Simulation summary

[DFT-r2SCAN] rutile (TiO2), point defect Co_Ti, overall spin moment 1 μB when the defect charge is 0, 2 μB when it is -1, metastable arrangement when it is -1 (remark: the same atoms are lower as another defect; a lower electronic state was found; depends on the cell's size): configuration-coordinate difference ΔQ between the q = 0 and q = -1 equilibrium geometries = 2.07 amu^½ Å, largest atomic displacement between the 0 and -1 charge states = 0.15 angstrom
[DD-r²SCAN] HfSiO4 in I41/amd, B on Si's site, net spin 2 μB at charge +1 and 1 μB at charge 0 (remark: the same atoms are lower as another defect): configuration-coordinate difference ΔQ between the q = +1 and q = 0 equilibrium geometries = 3.42 amu^½ Å, largest atomic displacement between the +1 and 0 charge states = 0.39 angstrom
[DD-r²SCAN] wurtzite GaN, As_N–N_i, total magnetization (μB): 0 for q = +3, 1 for q = +2 (remark: it has rearranged away from the named sites; one charge is never the lowest (negative U)): configuration-coordinate difference ΔQ between the q = +3 and q = +2 equilibrium geometries = 13.40 amu^½ Å, largest atomic displacement between the +3 and +2 charge states = 1.04 angstrom
[DFT-HSE06] monoclinic HfO2, Sr_Hf–Li_i, total magnetization (μB): 0 for q = +1, 1 for q = 0 (remark: one charge is never the lowest (negative U)): configuration-coordinate difference ΔQ between the q = +1 and q = 0 equilibrium geometries = 7.72 amu^½ Å, largest atomic displacement between the +1 and 0 charge states = 1.50 angstrom
[DD-r²SCAN] 3C-SiC, point defect Ru_Si, total magnetization (μB): 1 for q = +1, 0 for q = 0: configuration-coordinate difference ΔQ between the q = +1 and q = 0 equilibrium geometries = 0.48 amu^½ Å, largest atomic displacement between the +1 and 0 charge states = 0.03 angstrom
[DFT-HSE06] wurtzite ZnO in P63mc, Pb on Zn's site, net spin 1 μB at charge +1 and 0 μB at charge 0: configuration-coordinate difference ΔQ between the q = +1 and q = 0 equilibrium geometries = 1.89 amu^½ Å, largest atomic displacement between the +1 and 0 charge states = 0.22 angstrom
[DFT-r2SCAN] β-Ga2O3, Zr_Ga–V_Ga, Ga sites with 4 O ligands, mean bond length 1.84 Å, and 4 O ligands, mean bond length 1.84 Å, net spin moment 2 μB when the charge is +2 and 1 μB when it is +1 (remark: the same atoms are lower as another defect; one charge is never the lowest (negative U); the spin is unsure; the pair isn't bound at some charges): configuration-coordinate difference ΔQ between the q = +2 and q = +1 equilibrium geometries = 6.73 amu^½ Å, largest atomic displacement between the +2 and +1 charge states = 0.64 angstrom